We ran r2SCAN on a RhHf₅Sb₂(101) slab (I4/mcm) (12.2 Å thick film) and found that its work function Φ is 3.75 eV.

When a Bi₂Zn₂Ba(100) slab (I4/mmm) (10.0 Å thick film) is calculated with r2SCAN, the work function Φ is 3.70 eV.

We ran PBEsol on a Mn₂BaGe₂(101) slab (I4/mmm) (11.5 Å thick film) and found that its work function Φ is 4.21 eV.

When a GaIn₂La₃(10-10) slab (P-3m1) (18.8 Å thick film) is calculated with PBEsol, the work function Φ is 3.08 eV.

When the (001) surface of Hf3CoGa3 (C2/m) (12.4 Å film) is calculated with r2SCAN, the work function Φ is 4.16 eV.

We ran PBEsol on substitutional Cl on the S site in a sheet of HfS₂ (1-in-24 replacement) (remark: doubtful) and found that its work function Φ is 5.06 eV.

We ran LDA on a Cr₂WTiN₂(110) slab (P4mm) (4.1 Å thick film) and found that its work function Φ is 4.37 eV.

We ran N12-SX on a (10-11) film of Ti2Ta (about 9 Å thick, with Zr for the outermost Ti) and found that its work function Φ is 4.22 eV.

We ran r2SCAN on an Al₃CoNb₂(10-10) slab (P6₃/mmc) (13.3 Å thick film) and found that its work function Φ is 3.99 eV.

When an Ir₂RuSi₂(11-20) slab (P-3m1) (11.9 Å thick film) is calculated with r2SCAN, the work function Φ is 4.93 eV.

When a Hg₃Eu(0001) slab (P6₃/mmc) (7.6 Å thick film) is calculated with PBEsol (remark: not the ground state), the work function Φ is 3.76 eV.

When a VHfO₄(010) slab (P2/c) (10.2 Å thick film) is calculated with PBEsol, the work function Φ is 5.04 eV.